First-principles data

Crystal; Symmetry; System; Theory; Remark; Surface energy [J/m²]; lab value
Si₂CGe (1 0 0); Pmn2₁; 4.9 Å slab; PBE+D3(BJ); doubtful: it includes the strain energy of another functional's geometry; 1.23; -
hcp nickel (0001); -; 16.3 Å slab; EAM (force field); -; 1.43; Ni (Fm-3m): mean surface energy = 1.9 J/m² (at high temperature, weighted wire creep)
Al₃P₂As (0 1 0); Imm2; 11.7 Å slab; PBEsol; -; 0.99; -
elemental ruthenium (0001); -; 12.9 Å slab; r2SCAN; -; 2.78; -